crystal	space group	theory	remark	result
CuSbH4	No. 65	rev-vdW-DF2	-	length of lattice vector a 6.285 Å; b-axis length 7.041 Å; length of lattice vector c 2.911 Å; ρ_calc 4.881 g/cm3; average nearest-neighbor distance 1.756 Å
InLiNCl	No. 160	GW (G0W0 from PBE)	-	calculated lowest direct bandgap 1.841 eV
Al4TeSeS2	P3m1	r2SCAN+rVV10	doubtful: it includes the strain energy of another functional's geometry	heat of formation -0.78 eV per atom
ZrTi3Nb2N6	P4/mmm	PET-OMat-S (machine-learned potential)	-	mean atomic volume 10.6 Å³/atom